Simulation summary

HSE run on Zn6S5Se (C222, no. 21), neutral sulfur vacancy (V_S) (site 3 of 3), supercell size: 24 atoms, reference: pure elements finished: defect formation energy = 3.91 eV
GAM run on Zr2IrCo (R-3m, no. 166), neutral iridium vacancy (V_Ir), supercell size: 32 atoms, reference: pure elements (remark: doubtful: it includes the strain energy of another functional's geometry) finished: defect formation energy = 3.02 eV
rev-vdW-DF2 run on Au4In2Sb (P21/m), neutral Au vacancy (10-fold site), 28-atom cell, from the pure elements (remark: doubtful: it includes the strain energy of another functional's geometry) finished: defect formation energy = 0.51 eV
MACE-MPA-0 (machine-learned potential) run on Zr4Co7Ge6 (Im-3m), neutral Co vacancy (4-fold site), 34-atom cell, from the pure elements finished: defect formation energy = 1.32 eV